First-principles data

SrNiAgGe (strontium nickel silver germanide) [No. 129], (1 0 0) surface plane, 4.0 Å film; PBEsol; work function Φ 4.0 eV
CdHgSSe [No. 8]; HSE06; computed bandgap 0.8 eV